DFT results

Calculations on WMo3N4 (Pmm2) with PBEsol+DMFT yield a largest lasting moment of a d shell in the paramagnet of 0.102 μB, a largest instantaneous moment of a d shell of 1.708 μB and a mass enhancement of the quasiparticles of 1.095.

Calculations on Al4AsSb3 (Pmm2) (lattice parameters set to Ga4AsSb3 values) with ωB97X yield a computed band gap of 5.7 eV.

With SevenNet-0 (machine-learned potential), we obtain for CoNi2Ga3 (P4/mmm) a volume of 12 Å³/atom.

With DFT-PBEsol, we obtain for MgIn2SeSTe2 (P1) a longitudinal speed of sound in a polycrystal of 3.085 km/s, a transverse speed of sound in a polycrystal of 1.693 km/s and an elastic Debye temperature of 179.8 K.